Calculated properties

Crystal & Space group & Case & Method & Result \\
\hline
LaMnFeSi2 & I-4m2 & (100) surface, 4.0 Å film & r2SCAN & density of states within about 0.2 eV of the Fermi energy 0.388 states/eV per atom; spin polarization near the Fermi level 59.56 %; largest single-site spin moment (m$_{max}$) 3.852 μB \\
monoclinic Ti$_{2}$CdMgN$_{4}$ & Pc & - & PET-OMat-S+D3(BJ) (machine-learned potential) & Debye temperature Θ$_{D}$ from the average sound velocity 473.4 K \\
monoclinic GaInBP$_{3}$ & Cm & (010) facet, film thickness 5.5 Å & HSE06 & valence band maximum below the vacuum level 5.65 eV \\
tetragonal Al$_{2}$CuNb & P4/mmm & Pd substituting for Cu (Pd$_\text{Cu}$), on 1 of 8 sublattice sites & optB88-vdW & density of states within about 0.4 eV of the Fermi energy 0.315 states/eV per atom \\